compound & symmetry & system & theory & remark & result \\
\hline
CoPt2Al2 & Imm2 & - & EAM (force field) & - & compression modulus 173 GPa \\
ReTe$_2$ & P$\bar{6}$m2 & - & rev-vdW-DF2 & - & volume per atom 26.1 A^3/atom \\
CoSrSb & P6$_3$/mmc & - & SevenNet-0 (machine-learned potential) & - & volume per atom 25.9 A^3/atom \\
Nb$_2$TiCaO$_8$ & I$\bar{4}$m2 & - & HSE06 hybrid DFT & - & theoretical smallest direct gap 3.370 eV; median photon energy of the optical transitions 8.465 eV \\
Hf5Cr & Cmmm & - & SevenNet-0 (machine-learned potential) & doubtful: it relaxed to a cell whose proportions differ from the given one's by over 8% & wavenumber of the lowest-lying optical phonon at the Brillouin zone centre (negative if imaginary) 28.45 cm^-1 \\
ZnNiY$_2$ & P2$_1$/m & - & OFR2 & - & theoretical band gap E$_g$ 0.00 eV \\
PuIn2 & Cmmm & +1.5% biaxial strain in the (100) plane & HSEsol & not the ground state; doubtful: the result may have an error that comes from the set-up or the analysis & maximum local spin moment 5.020 Bohr magnetons \\
ZnAu$_2$SiS$_4$ & I$\bar{4}$ & - & PET-MAD-S 1.6 (machine-learned potential) & without LO-TO splitting & top zone-centre optical mode 470 cm^-1 \\
Pd5Ag2As & I4/mmm & -0.75% biaxial strain in the (110) plane & r2SCAN meta-GGA & - & volume per atom 15.6 A^3/atom \\
WNb & Amm2 & uniaxial strain ∥ [001]: +1.6% & rSCAN & - & N(E) within ~0.2 eV of E$_F$ 0.619 states/eV per atom \\
SiMnSe$_4$ & C2/m & biaxially strained by +1% in the (100) plane, cell otherwise fixed & rVV10 & - & average distance from each atom to its closest neighbor 2.509 Å; shortest bond length from Se to its first coordination sphere 2.508 Å; maximum first-shell Se–neighbour separation r$_{max}$ 2.522 Å \\
RuZrTi$_2$N$_4$ & P$\bar{6}$m2 & 9 GPa & HSE12 & - & volume per atom 10.0 A^3/atom \\
Fe$_3$As$_2$O$_8$ & P$\bar{1}$ & (001) plane strained biaxially by -2% & r2SCAN+rVV10 & - & maximum local spin moment 3.482 Bohr magnetons \\
ordered RbMg$_{0.5}$Hg$_{0.5}$F$_3$ & Fm$\bar{3}$m & - & PET-MAD-S 1.6 (machine-learned potential) & - & wavenumber of the lowest-lying optical phonon at the Brillouin zone centre (negative if imaginary) 61.67 cm^-1 \\
ordered LaScHf$_{0.5}$Zr$_{0.5}$Pt$_2$ & C222 & under +4.5% shear between [100] and [001] & PET-MAD-S 1.6 (machine-learned potential) & - & strain energy E$_s$ 5.048 meV/atom; shear component of the stress tensor 1.539 GPa \\
Cd$_3$Hg$_2$SnSe$_6$ & C2 & - & r2SCAN meta-GGA & - & N(E) within ~0.4 eV of E$_F$ 0.141 states/eV per atom \\